Calculated properties

Compound; System; Theory; Remark; Result
NH2OH + Si(NH2)3(NHSiH3) → Si(NH2)3(ONH2) + SiH3(NH2) (in water); undissociated solutes at 1 mol L⁻¹ in pure water, no explicit solvent molecules; DLPNO-CCSD(T)/CBS//B3LYP-D4 plus ωB97M-V/SMD solvation; checked against only a few measurements; G(products) − G(reactants) at 25 °C -26.0 kJ mol⁻¹
amorphous Al2O3 with 7.2 OH per nm²; reaction Si(nPr)Cl3 → SiC3H7Cl2* + Cl* (Si(nPr)Cl3 = trichloro(propyl)silane), 1.11 nm² cell; ωB97M-V//r²SCAN+rVV10; "r2SCAN+rVV10 missed its lab check on barriers; one patch of a glass that a learned potential made; the slab has a lower form"; ETS relative to the separated reactants -0.45 eV
gaseous GaMe(iPr)⁻; singlet, anion of: isopropyl(methyl)gallium; ωB97X-D3(BJ); -; zero-point vibrational energy (ZPVE) 3.415 eV
bare molybdenum(110); "reaction Ru(EtCp)2 → C14H17Ru* + H* (by C-H scission; Ru(EtCp)2 = bis(ethylcyclopentadienyl)ruthenium) at a full inhibitor layer of acetic acid (bound by AcOH → C2H3O* + O* + ½ H2; 3.9 per nm²), 10 Pa gas pressure, 1.54 nm² cell"; transition-state theory on optB88-vdW//r²SCAN+rVV10; "not checked against measurements; with estimated vibrations"; "Arrhenius activation energy referenced to the adsorbed state at 250 °C 1.58 eV; log10 of the rate constant from the adsorbed state in s⁻¹ at 250 °C -2.3; log10 of the reverse rate constant in s⁻¹ at 250 °C 4.2; log10 of the reactive sticking coefficient at 250 °C -10.2"